HSE06 ΔSCF on r²SCAN+rVV10 geometries predicts that a C atom (in C3H9O4Si; bonded to 3 H and C) of the adsorbed product of the step O-SiHMe(OEt)* + O3 → O-SiMe(OEt)(OOOH)* (earlier: SiHMe(OEt)2 binds at O-H and loses OEt as EtOH) on hydroxylated α-cristobalite SiO$_{2}$(101) (single silanols, 4.9 OH/nm²) (adsorption density 0.61 nm⁻²) (remark: not checked against measurements; the product may have lower forms) has a core-level C 1s binding-energy shift (relative to C bonded to 3 H and C in gaseous SiHMe(OEt)2) of -0.09 eV.
PBEsol ΔSCF on r²SCAN+rVV10 geometries predicts that a C atom (in C9H21O3Ti; bonded to H, O and 2 C; one of 3 alike) of the adsorbed product of the step N-H* + Ti(OiPr)4 → N-Ti(OiPr)3* + iPrOH on β-Si$_{3}$N$_{4}$(0001) surface with 6.0 NH$_{2}$ and 6.0 NH groups per nm² (adsorption density 0.67 nm⁻²) (remark: not checked against measurements; the product may have lower forms) has a core-level C 1s binding-energy shift (relative to C bonded to H, O and 2 C in gaseous Ti(OiPr)4) of -0.99 eV.
PBEsol ΔSCF on r²SCAN+rVV10 geometries gives a C atom (in C8H10O2Ru; bonded to 2 H, C and Ru; one of 2 alike) of the adsorbed product of the step Ru(dmbd)(CO)3 → Ru(dmbd)(CO)2* + CO (dmbd = 2,3-dimethylbutadiene) on hydroxylated monoclinic HfO2(-111), with 2.3 terminal OH and 2.3 bridging OH per nm² (coverage 0.76 per nm²) (remark: not checked against measurements; the product may have lower forms) a core-level C 1s binding-energy shift (relative to C bonded to 2 H, C and Ru in gaseous Ru(dmbd)(CO)3) of -1.24 eV.
PBEsol ΔSCF on r²SCAN+rVV10 geometries predicts that a C atom (in C2H5Zn; bonded to 2 H, C and Zn) of reacted ZnEt2 (split into C2H5Zn (on Ga and O) and C2H5 (on Ga)) on clean β-Ga$_{2}$O$_{3}$(010) slab (adsorption density 0.73 nm⁻²) (remark: not checked against measurements; the surface is metastable, as it has a lower form; other products may be lower) has a ΔBE(C 1s) relative to C bonded to 2 H, C and Zn in gaseous ZnEt2 of 1.18 eV.